Computed values

| Formula | Space group | Case | Theory | BSE core-exciton binding energy of the first F K-edge peak [eV] | F K-edge XLD [Mb] |
|---|---|---|---|---|---|
| Li2CaHfF8 | I-4 | element: F, site: F2 | BSE on r2SCAN | 3.8 | 0.75 |
| RaMgF4 | Cmcm | element: F, site: F2 | BSE on r2SCAN | 0.5 | 1.42 |